First-principles data

1. reaction Ni(acac)2* → Ni(acac)* + acac* on Si-terminated NiSi2(111), acac: acetylacetonate: rev-vdW-DF2 (remark: this method missed its lab check; no saddle, and the path may rise further) E_max(proposed path) − E(adsorbed reactant) 0.15 eV, highest energy on the proposed pathway, relative to the vapor-phase reactant -1.64 eV
2. scission of NiF2* into NiF* and F* on the (100) face of the δ phase of Ni2Si terminated by Ni (axes b < a < c): rev-vdW-DF2 (remark: this method missed its lab check; a pose with a barely broken bond is lower; no saddle, as the path falls straight to the products) E_max(proposed path) − E(adsorbed reactant) 0.01 eV
3. reaction Al(CH3CH(CH2)CH3)3* → Al(CH3CH(CH2)CH3)2* + CH3CH(CH2)CH3* on Al-terminated θ-CuAl2(001) precovered with 15.9 Al per nm², surface cell area 1.83 nm²: r2SCAN+rVV10//rev-vdW-DF2 (remark: the same calculation in rev-vdW-DF2 missed its lab check on clean surfaces' barriers; the surface itself rearranges; a bond is so stretched that an adsorbate may be little more than its pieces; an adsorbed state may be short-lived; no saddle was found on the path) E_max(proposed path) − E(adsorbed reactant) 0.06 eV
4. the reaction SiF2* → SiF* + F* on Ni/Si-terminated NiSi(111): r2SCAN+rVV10//rev-vdW-DF2 (remark: the same calculation in rev-vdW-DF2 missed its lab check; the surface itself rearranges; no saddle, as the path falls straight to the products) E_max(proposed path) − E(adsorbed reactant) 0.26 eV, highest energy on the proposed pathway, relative to the vapor-phase reactant -2.30 eV